Calculated properties

formula	space group	system	theory	remark	electron band mass [mₑ]
Ga3PAs2	Cmc21	-	GGA-PBEsol	-	0.15
GeSiO4	C2	P = 12 GPa	r²SCAN+D3(BJ)	-	0.51
MoSe2	-	isolated sheet	GFN1-xTB (tight binding)	-	0.59
BaAlSiH	P3m1	-1% isotropic strain within the (0001) plane	rSCAN	-	0.30
MgPbO2	P4mm	-	LDA (VWN)	-	0.58
AlInGa6As8	I-42m	-0.5% uniaxial deformation along [100]	DFT-LDA	-	0.03
Sr2SeSO2	Cc	+2% biaxial strain in the (001) plane	PBE+D4	-	0.76
MoSSe	-	sheet	GGA-PBE	-	0.54
NaAg2SbS4	I-42m	-	GGA-PBE	-	0.17
PbSnS2	-	isolated sheet, both in-plane lattice constants changed by -0.75%	RPBE	-	0.19
Ge2SbScSe5	-	isolated sheet, both in-plane lattice constants changed by +2%	GGA-PBEsol	doubtful	0.30
Mg2ZnCdO4	P-4m2	+1% uniaxial deformation along [110]	PBE+D3	-	0.25
Sn4S2SeTe	Pm	-	optB88-vdW	-	0.34
ZrGeSiO6	P2	-	GGA-PBE	-	0.84
Li6ZnO4	P4_2/nmc	-	PBEsol+U	-	0.55
Sc5B2N7	R3m	-	GGA-PBEsol	-	1.98